Simulation summary

HSE06 predicts that a near-interface Ga vacancy, SiO2 on the polar faces of Al0.25Ga0.75N (0.8 Å into the Al0.25Ga0.75N from interface 1, the metal face, (0001), of Al0.25Ga0.75N against SiO2, at a site bonded to 3 N + 1 O) (remark: one site in one model; includes a wider rearrangement of the stack; not converged with the cell's size; this method missed its lab check) has an optical (vertical) defect level for charge -2 → -3, referenced to the valence band edge of Al0.25Ga0.75N of 3.57 eV, a reorganization energy in the final charge state, q = -2 → -3 of 0.84 eV, an optical (vertical) defect level for charge -3 → -2, referenced to the valence band edge of Al0.25Ga0.75N of 2.05 eV, a reorganization energy in the final charge state, q = -3 → -2 of 0.68 eV and an offset ΔQ of the potential energy minima in the configuration coordinate diagram, -2/-3 of 2.2 amu^½ Å.